DFT results

| crystal | symmetry | system | functional | remark | ionization potential [eV] | lab value |
|---|---|---|---|---|---|---|
| hexagonal diamond silicon(10-10) slab | - | 6.7 Å film, hydrogen-capped | LDA | - | 4.7 | - |
| orthorhombic ordered Mg0.5Zn0.5F2(100) slab | Cmmm | 10.1 Å film | HSE06@PBE | - | 10.7 | - |
| 2H-tin disulfide | P-3m1 | freestanding sheet, 1 layer | PBE+D3(BJ) | - | 6.8 | SnS2 (P-3m1): ionisation energy 6.54 eV |
| trigonal ordered Sn0.75Si0.25(11-20) slab | P3m1 | 4.4 Å film, hydrogen-capped | PBE | - | 5.4 | - |
| hexagonal germanium dioxide(0001) slab | - | 7.6 Å film | PBEsol | - | 8.2 | - |
| rhombohedral PbSnSSe(11-20) slab | R3m | 8.4 Å film | vdW-DF-cx | - | 4.6 | - |
| BN | P-6m2 | sheet, 2 layers | optB86b-vdW | doubtful | 6.0 | - |
| monoclinic In5P2AsSb2(010) slab | Cm | 4.4 Å film | r²SCAN | - | 5.3 | - |
| HfSeS | Cm | sheet, 2 layers | HSE06@PBE | - | 6.4 | - |
| monoclinic InGa3As3Sb(010) slab | Cm | 4.2 Å film | PBEsol | - | 5.1 | - |
| Sn2SSe | P21/m | sheet, 2 layers | rev-vdW-DF2 | - | 4.6 | - |
| α-Sn | Fd-3m | (001) surface, 8.2 Å film, hydrogen-capped | LDA | - | 5.0 | - |
| zinc-blende tin carbide(110) slab | - | 3.6 Å film, hydrogen-capped | HSE06@PBE | - | 5.5 | - |
| hexagonal BaCuP(11-20) slab | P63/mmc | 6.1 Å film | PBE | - | 2.8 | - |
| orthorhombic lead selenide | Cmcm | freestanding sheet, 3 layers | rev-vdW-DF2 | - | 4.6 | - |
| wurtzite GaSb | P63mc | (10-10) surface, 11.2 Å film | HSE06@PBE | - | 4.7 | GaSb (F-43m): ionisation energy 4.76 eV |